Computed values

Task: estimate the PET-OMat-S+D3(BJ) (machine-learned potential) result for a neutral calcium monovacancy (V(Ca)) (5-fold site) in Ca3NbN3 (space group Cmcm, no. 63) (28-atom cell, μi = μi(pure element)).
Answer: formation energy 3.5 eV

Q: What does r2SCAN give for the SrNi4P2(001) surface (space group P4_2/mnm, no. 136) (8.7 Å thick)?
A: The mean distance to the nearest neighbour is 2.338 Å, the distance between the film's outermost nuclei is 8.118 Å and the shortest distance between two atoms is 2.169 Å.